Simulation summary

Li2IrO3 [P-1]; r2SCAN; energy separation between the two highest valence bands: 0.36 eV